aqueous [Bi(C10H12N2O8)(H2O)2]⁻, dodecahedral, singlet, ligand bound by 2 amine N and 4 carboxyl O; ligand, in any protonation state: ethylenediaminetetraacetate by B3LYP-D4/C-PCM with no outer waters -> shortest Bi–ligand bond distance among the carboxyl O donors 2.377 Å, longest bonded Bi–O(carboxy) distance 2.485 Å, bond distance between the bismuth centre and the ligand's amine N atom 2.561 Å, Bi–OH2 bond length 2.770 Å